Q: What does r2SCAN give for interstitial Ru in MgAl2O4 spinel (Fd-3m) (remark: the guest may have taken a host atom's site)?
A: The net atomic charge of Ru from Bader analysis, defect charge state +4 is 1.85 e.

Task: estimate the r2SCAN result for Ru on Mg's site in MgZn7Se8 (F-43m) (an ordered alloy).
Answer: net atomic charge of Ru from Bader analysis, defect charge state +2 0.57 e, net atomic charge of Ru from Bader analysis, defect charge state +1 0.55 e and net atomic charge of Ru from Bader analysis, defect charge state -1 0.35 e